{"compound": "methylated amorphous SiO₂ with 2.8 Si-CH₃/nm² and 1.4 OH/nm² (model of SiOCH)", "system": "bis(N,N'-diisopropylacetamidinato)manganese adsorbed, 1.45 nm² cell, gas at 10 Pa", "method": "transition-state theory on HSE06-D3(BJ)//r2SCAN+rVV10", "remark": "not checked against measurements; one patch of a glass that a learned potential made; the slab may have a lower form", "log10(θ) at adsorption-desorption equilibrium for the intact molecule, 250 °C, reactions ignored": -5.0}
{"compound": "bare (110) face of tungsten", "system": "reaction C8H17S* + H2O → OctSH + OH* at a full inhibitor layer of 1-octanethiol (bound by OctSH → C8H17S* + ½ H2; 6.1 per nm²), 1.48 nm² cell", "method": "rev-vdW-DF2//r2SCAN+rVV10", "remark": "r2SCAN+rVV10 missed its lab check on layers' densities and losses; a higher saddle may lie on the way", "saddle-point energy relative to the isolated reactants [eV]": 1.17}
{"compound": "amorphous HfO2 with 6.7 OH per nm²", "system": "tetrakis(dimethylamido)hafnium adsorbed on a full inhibitor layer of butyl(dimethylamino)dimethylsilane (bound by SiMe2(nBu)(NMe2) + H* → SiC6H15* + C2H7N; 2.5 per nm²), 1.19 nm² cell", "method": "transition-state theory on optB88-vdW//r2SCAN+rVV10", "remark": "not checked against measurements; one patch of a glass that a learned potential made; with estimated vibrations", "base-10 logarithm of the rate constant for desorption of the intact molecule in s⁻¹ at 150 °C": 7.6, "base-10 logarithm of the rate constant for desorption of the intact molecule in s⁻¹ at 250 °C": 9.8, "base-10 logarithm of the rate constant for desorption of the intact molecule in s⁻¹ at 350 °C": 11.3}
{"compound": "bare (0001) face of ruthenium", "system": "reaction [C4H9S]* + Ta(NtBu)(NMe2)3 → NMe2* + [C4H9S]Ta(NtBu)(NMe2)2 (Ta(NtBu)(NMe2)3 = (tert-butylimido)tris(dimethylamido)tantalum) at a full inhibitor layer of butanethiol (bound by BuSH → C4H9S* + ½ H2; 5.7 per nm²), less one molecule per cell,, 1.57 nm² cell, gas at 10 Pa", "method": "transition-state theory on rev-vdW-DF2//r2SCAN+rVV10", "remark": "not checked against measurements; from a constrained structure, not a true saddle; with estimated vibrations", "log10 of the first-order rate constant for reaction of the adsorbed species, in s⁻¹, at 250 °C": -41.5}